compound, case, theory, energy difference ΔE with respect to the C2 phase [meV atom⁻¹]
beta-quartz SiO₂, -, PBE, -28.29
2H-SiC, input structure: wurtzite (B4), PET-OMat-S (machine-learned potential), -704.2